compound & case & theory & remark & lanthanum-139 principal hyperfine constant closest to zero [MHz] & principal ¹³⁹La hyperfine coupling of second-largest magnitude [MHz] & principal ¹³⁹La hyperfine coupling of largest magnitude [MHz] \\
\hline
A-type La2O3 & nitrogen–nitrogen complex (N_O–N_O), charge +1, spin 1/2, on the O site with 6 La at a mean 2.73 Å and the O site with 4 La at a mean 2.39 Å, about Cs symmetry, nucleus: La with 6 O at 2.33 to 2.73 Å and 1 N at 2.91 Å, 2.91 Å from the atom with the most spin, mean of 2 alike & hybrid DFT (HSE06) & this charge is never the stable one; the isotropic part lacks core polarization & -2.94 & 3.60 & -4.96 \\